Calculated properties

Formula  Symmetry  Case  expt.  Method  Remark  Heat of formation [eV per atom]
ordered TaAs0.5P0.5  Cm  -  -  PET-MAD-S 1.6 (machine-learned potential)  -  -0.83
Fe1 Mn1 Ni4 Si2  P4/mmm  -  -  HSE06  doubtful: it includes the strain energy of another functional's geometry  -0.40
Li2PbPH  Cmcm  -  -  HSE06  doubtful: it includes the strain energy of another functional's geometry  -0.24
Al1 Hf1 N1 Ti2  Cmcm  -  -  vdW-DF3-opt2  doubtful: it includes the strain energy of another functional's geometry  -1.08
As1 Ge1 Mg1 Sb1  P-4  2 + 2 superlattice  -  HSE06  -  -0.23
Pb1 Pd1 S1  Pca2_1  -  -  HSE06  doubtful: it includes the strain energy of another functional's geometry  -0.40
W2SiGe3  Amm2  -  -  PET-MAD-S 1.6 (machine-learned potential)  -  0.04
Al1 Na2 Te4 Ti1  P-3m1  1 + 1 superlattice  -  vdW-DF2  -  -0.73
A15 Ta3Au  -  -  -  MS1  doubtful: it includes the strain energy of another functional's geometry  -0.13
Co2HfSi2  I4/mmm  -  -  PBEsol  -  -0.84
MgZnPd6Cu4  P-3m1  1 + 1 superlattice  -  LAK  doubtful: it includes the strain energy of another functional's geometry  -0.31
As2 Cu2 S1 Se1  Pmc2_1  1 + 1 superlattice  -  r²SCAN  -  -0.22
As1 La2 P1 Pd4 Sb2  P2_1/m  2 + 2 superlattice  -  PBEsol  -  -0.99
Ge2 Hf1 Ta2 Zr1  I4mm  -  -  LDA  doubtful: it includes the strain energy of another functional's geometry  -0.66
Nb3Sb  Pm-3n  -  -  r²SCAN  -  -0.37
Hf2 N1 Zn1  R-3m  -  -  SCAN  doubtful: it includes the strain energy of another functional's geometry  -1.08
Cu2 Rb2 S1 Se1  Amm2  -  -  HSE06  -  -0.86
orthorhombic CrB  -  -  formation enthalpy -75.4 kJ/mol, or -0.391 eV/atom (orthorhombic)  PBEsol  -  -0.58
S1 Ti3  Cmcm  -  -  LDA  doubtful: it includes the strain energy of another functional's geometry  -1.00
Co1 La1  P6_3/mmc  -  -  r²SCAN  doubtful: it includes the strain energy of another functional's geometry  -0.02
Ag1 Au1 Pt6  P4/mmm  3 + 3 superlattice  -  TM  doubtful: it includes the strain energy of another functional's geometry  0.04
Bi1 Te1 U1  P4/nmm  -  -  HSE06  doubtful: it includes the strain energy of another functional's geometry  -1.01
S2 Se2 Ti1 Zr1  P2_1/m  2 + 2 superlattice  -  r2SCAN+D3(BJ)  -  -1.57
Ir1 Ni1 Si3 V1  R3m  -  -  PBEsol  -  -0.51
Bi1 Ge1 P1 Sn1 Zn1  P1  -  -  r²SCAN  -  0.11
B1 Nb2 P1  P6_3/mmc  -  -  PBEsol  -  -0.91
ZrSnS2Te2  Cm  -  -  LDA  doubtful: it includes the strain energy of another functional's geometry  -0.74
Ge1 O2 V1  R-3m  -  -  PBEsol  doubtful  -1.72
Co2 Nb1  Fd-3m  -  formation enthalpy -13.7 kcal/mol (298 K)  HSE06  doubtful: it includes the strain energy of another functional's geometry  0.39
Cu1 Ga2 Ni3 Ti2  P3m1  -  -  r²SCAN  -  -0.47
YSiGe  I-4m2  1 + 1 superlattice  -  PET-OMat-S (machine-learned potential)  -  -0.52
Au1 Mg2 Sr1  Cmcm  -  -  r²SCAN  -  -0.51